Calculated properties

* Y2O2(O2) [C2/m]: G0W0 from r²SCAN, before the exciton calculated fundamental gap from G0W0 without electron–hole interaction 6.59 eV
* Nb$_{7}$Ga$_{24}$Sb [P4/mmm]: r2SCAN meta-GGA E$_{form}$ -0.18 eV atom⁻¹
* K$_{8}$Ag$_{8}$Bi$_{7}$GaCl$_{40}$ [P$\bar{1}$]: HSEsol mean atomic volume 30.2 A^3/atom
* GeSi$_{2}$As$_{3}$ [C2/m]: r2SCAN meta-GGA shear elastic modulus 17 GPa, E-modulus 41 GPa
* beta-MoB: phonons alone in r²SCAN, at 300 K r2SCAN electron mean free path at room temperature 6.5 nm
* KMgAs [P4/nmm], (001) slab, sites: 1: the study of adsorption in the RPA (on RPBE's orbitals and r²SCAN+rVV10's structures) adsorption energy of CO in the random phase approximation 0.02 eV, adsorption energy of H$_{2}$O in the random phase approximation -0.63 eV, RPA adsorption energy difference (CO minus H$_{2}$O) 0.66 eV
* Mn$_{5}$Co$_{6}$Al [Cmmm]: r2SCAN meta-GGA average formation energy E$_{f}$ for a vacancy set 1.97 eV
* ZnSnSb$_{2}$ [I$\bar{4}$2d], (110) slab: r2SCAN meta-GGA ionization energy 4.69 eV
* Ba$_{2}$ZnTeO$_{6}$ [Fm$\bar{3}$m]: r²SCAN+rVV10 equilibrium crystal shape (ECS) elongation 1, flatness of the Wulff construction 1, dominant facet family's share of the equilibrium crystal shape (ECS) area 47 %, area-averaged γ of the equilibrium crystal shape (ECS) 1.27 J/m2, 5 nm particle formation energy -2.163 eV atom⁻¹, equilibrium morphology sphericity 0.96
* Pd2Te [Pnma], (001) surface: RPBE ΔE_H (RPBE) 0.14 eV, CO adsorption energy (RPBE) -0.649 eV, E$_{ads}$(H) − E$_{ads}$(CO) (RPBE) 0.78 eV
* V$_{6}$CrGa [Pm$\bar{3}$]: r2SCAN meta-GGA equilibrium crystal shape (ECS) elongation 1, flatness of the Wulff construction 1, dominant facet family's share of the equilibrium crystal shape (ECS) area 47 %, area-averaged γ of the equilibrium crystal shape (ECS) 2.556 J/m2, 5 nm particle formation energy 0.146 eV atom⁻¹, equilibrium morphology sphericity 0.98
* Ta$_{3}$O$_{8}$ [Pmc2$_{1}$], (001) slab: r2SCAN meta-GGA (remark: perhaps lowered by a distortion) γ$_{surf}$ 0.68 J/m2
* AlSiCN [P3m1], interstitial Se: r²SCAN, against HSE06's band edges donor level below the CBM 3.12 eV, defect acceptor level above the valence band edge 4.40 eV, ionisation energy of the defect's deepest level with respect to the closer band edge 1.30 eV
* Ba$_{6}$SrZr(BO$_{3}$)$_{6}$ [R$\bar{3}$]: r²SCAN+rVV10 shear elastic modulus 35 GPa, E-modulus 92 GPa
* Pb$_{15}$Tm$_{8}$GeSb$_{8}$O$_{48}$ [P1]: r²SCANh density 9.28 g/cm3, ΔE vs. competing phases 46 meV atom⁻¹
* Ba4ZrO6 [R-3c], (11-20) surface: r2SCAN meta-GGA γ$_{surf}$ 0.65 J/m2